Within PBEsol, the band of the Si-O stretch of O bonded to La and Si (the higher in wavenumber of 2 such; one mode per cell) at the reacting site before the step La-O-H* + HfCl4 → La-O-HfCl3* + HCl (earlier: LaCp3 binds at O-H and loses Cp as CpH, then H2O replaces the grafted group's Cp with OH, releasing CpH (twice)) on α-cristobalite SiO2(101) with 4.9 single silanols per nm² (1.6 nm² cell) (remark: other bonds also changed, which the equation doesn't show) is found to have an average length of the stretching bonds of 1.588 angstrom.